Compound & System & Functional & Remark & ΔE$_{diss}$(0 K) [eV] \\
\hline
the gas-phase dissociation WEtF5⁻ → WEtF4⁻ + F & - & ωB97M-V//ωB97X-D3(BJ) & not checked against measurements & 5.12 \\
the gas-phase dissociation GaOI⁻ → GaO⁻ + I & - & ωB97M-V//ωB97X-D3(BJ) & not checked against measurements & 1.81 \\
unimolecular decomposition of the free ZnF(NH$_{2}$) cation to F + Zn(NH$_{2}$)⁺ & - & ωB97M-V//ωB97X-D3(BJ) & not checked against measurements & 3.76 \\
gas-phase dissociation GeH3(SiMe3)⁺ → GeH3⁺ + SiMe3 & - & ωB97M-V//ωB97X-D3(BJ) & not checked against measurements & 2.71 \\
dissociation of SiBr$_{3}$I⁻ into SiBr$_{3}$ and I⁻ in the gas phase & - & ωB97M-V//ωB97X-D3(BJ) & not checked against measurements & 1.46 \\
gas-phase dissociation MoCpF⁻ → MoF⁻ + Cp & - & ωB97M-V//ωB97X-D3(BJ) & not checked against measurements; a ground state's spin is unsure & 3.67 \\
gas-phase dissociation SiF3(StBu)⁺ → SiF2(StBu)⁺ + F & - & ωB97M-V//ωB97X-D3(BJ) & not checked against measurements & 4.55 \\
gas-phase fragmentation of precursor ion FeI(CO)⁺ to product ion FeI⁺ and neutral CO & - & ωB97M-V//ωB97X-D3(BJ) & not checked against measurements & 1.20 \\
the gas-phase dissociation Sn(O2CH)2⁻ (rearranged) → Sn(O2CH)⁻ (rearranged) + O2CH & - & ωB97M-V//ωB97X-D3(BJ) & not checked against measurements & 4.34 \\
dissociation of TaCl$_{2}$(NH$_{2}$)⁻ into TaCl(NH$_{2}$) and Cl⁻ in the gas phase & - & ωB97M-V//ωB97X-D3(BJ) & not checked against measurements; a ground state's spin is unsure; spin-contaminated & 2.13 \\
the gas-phase dissociation TiCl3Br⁺ → TiCl2Br + Cl⁺ & - & ωB97M-V//ωB97X-D3(BJ) & not checked against measurements & 5.83 \\
gas-phase reaction W(CO)$_{5}$⁻ → W(CO)$_{4}$⁻ + CO & - & ωB97M-V//ωB97X-D3(BJ) & not checked against measurements & 2.04 \\
gas-phase dissociation Ir(allyl)(CO)3⁺ → Ir(allyl)(CO)2 + CO⁺ & - & ωB97M-V//ωB97X-D3(BJ) & not checked against measurements & 7.50 \\
dissociation of gaseous C$_{3}$H$_{6}$⁺ into CH$_{3}$CHCH and H⁺ & parent molecule: propene & ωB97M-V//ωB97X-D3(BJ) & not checked against measurements & 8.75 \\
gas-phase dissociation GeCpMe3⁻ (in loosely held pieces) → GeCpMe2 + CH3⁻ & - & ωB97M-V//ωB97X-D3(BJ) & not checked against measurements; the ion is at best metastable & 2.82 \\
the gas-phase dissociation GeMe3(OPh)⁻ → GeMe3⁻ + OPh & - & ωB97M-V//ωB97X-D3(BJ) & not checked against measurements; the ion is at best metastable & 1.52 \\
gas-phase dissociation GeMe3⁻ → GeMe2 + CH3⁻ & - & ωB97M-V//ωB97X-D3(BJ) & not checked against measurements; a structure keeps a stray imaginary mode & 3.17 \\
gas-phase dissociation Sn(nBu)Cl3⁻ → SnCl3⁻ + nBu & - & ωB97M-V//ωB97X-D3(BJ) & not checked against measurements & 0.50 \\
gas-phase dissociation TeEtCl⁻ → TeCl + C2H5⁻ & - & ωB97M-V//ωB97X-D3(BJ) & not checked against measurements & 3.90 \\
gas-phase dissociation GaCl3(OMe2)⁺ → GaCl2(OMe2)⁺ + Cl & - & ωB97M-V//ωB97X-D3(BJ) & not checked against measurements & 0.80 \\
gas-phase dissociation MgMe2⁺ → MgMe⁺ + CH3 & - & ωB97M-V//ωB97X-D3(BJ) & not checked against measurements & 0.99 \\
gas-phase dissociation CoH(chd)⁻ → Co(chd)⁻ + H & chd: 1,3-cyclohexadiene & ωB97M-V//ωB97X-D3(BJ) & not checked against measurements; a ground state's spin is unsure & 3.35 \\
SiCl$_{3}$(OH)⁺ → OH⁺ + SiCl$_{3}$ (gas phase) & - & ωB97M-V//ωB97X-D3(BJ) & not checked against measurements & 7.35 \\
gas-phase dissociation Rh(PMe3)⁺ → Rh + PMe3⁺ & - & ωB97M-V//ωB97X-D3(BJ) & not checked against measurements; a ground state's spin is unsure; an atom's spin-orbit lowering may be too small & 3.92 \\
the gas-phase dissociation InMe(CF3)⁻ → InMe⁻ + CF3 & - & ωB97M-V//ωB97X-D3(BJ) & not checked against measurements & 3.24 \\
the gas-phase dissociation FeI2(CO)3⁺ (rearranged) → FeI2(CO)2 + CO⁺ & - & ωB97M-V//ωB97X-D3(BJ) & not checked against measurements; a ground state's spin is unsure; spin-contaminated; lacks the spin-orbit correction & 5.72 \\
gas-phase reaction Ru(CO)$_{5}$⁻ → Ru(CO)$_{4}$⁻ + CO & - & ωB97M-V//ωB97X-D3(BJ) & not checked against measurements & 0.14 \\
the gas-phase dissociation RuCpMe(CO)⁺ → RuCpMe + CO⁺ & - & ωB97M-V//ωB97X-D3(BJ) & not checked against measurements & 8.78 \\
gas-phase fragmentation of the CClI⁻ anion to CI⁻ and atomic chlorine & - & ωB97M-V//ωB97X-D3(BJ) & not checked against measurements & 3.63 \\
gas-phase dissociation TeMe(SH)⁺ → Te(SH)⁺ + CH3 & - & ωB97M-V//ωB97X-D3(BJ) & not checked against measurements; a ground state's spin is unsure & 2.76 \\
gas-phase dissociation IrCp(CO)(N2)⁺ → IrCp(CO) + N2⁺ & - & ωB97M-V//ωB97X-D3(BJ) & not checked against measurements; a ground state's spin is unsure & 10.29 \\
the gas-phase dissociation SnCl2I2⁻ → SnClI2 + Cl⁻ & - & ωB97M-V//ωB97X-D3(BJ) & not checked against measurements & 2.58 \\